Computed values

crystal & space group & functional & remark & formation energy [eV/atom] \\
\hline
AgCuMgSiSe$_{4}$ & I$\bar{4}$ & DFT (PBEsol) & - & -0.49 \\
Ca$_{3}$CuAg$_{2}$ & P4/mmm & PET-MAD-S 1.6 (machine-learned potential) & - & -0.19 \\
CsLi2N & P1 & PBEsol+SOC & - & -0.15 \\
Ti$_{6}$FeRuRh$_{4}$ & I4/mmm & r²SCAN+rVV10 & - & -0.70 \\
Ag2CdTiS2Se2 & Fmm2 & DFT-LDA & doubtful: it includes the strain energy of another functional's geometry & -0.55 \\
BeSiSb$_{2}$ & I$\bar{4}$2d & DFT (PBEsol) & - & 0.09 \\
Al$_{4}$AsBi$_{3}$ & Pmm2 & r²SCAN+D3(BJ) & doubtful: it includes the strain energy of another functional's geometry & -0.10 \\
ordered Zn$_{0.25}$Cd$_{0.75}$O$_{2}$ & R$\bar{3}$ & HSE06 hybrid DFT & - & -0.56 \\